Computed values

At the LDA level, BaTiO3 in the perovskite structure with 4 Y and 4 Al substituting for Ba and Ti, respectively, per 8 f.u. (one special quasirandom structure, stress-free) (remark: not checked against measurements) shows an energy measured from the phase-separated perovskites 0.5 BaTiO3 + 0.5 YAlO3 of 424.1 meV per formula unit.